{"formula": "Sr2Cu2Al", "sg": "C2/c", "xc": "r²SCAN", "first-neighbor distance r(Cu–Al) [angstrom]": 2.50, "first-neighbor distance r(Sr–Cu) [angstrom]": 3.22}
{"formula": "SrPt2P", "sg": "P6222", "xc": "r²SCAN", "unscreened free-carrier plasma energy ħω_p [eV]": 2.59, "lowest of the three principal unscreened plasma energies [eV]": 2.47, "lowest bulk plasmon energy [eV]": 12.13, "solar-weighted absorptance of an optically thick sample [%]": 51, "visible light transmittance of a 10 nm film [%]": 29, "width of the energy range where the principal components of Re ε differ in sign [eV]": 0.00}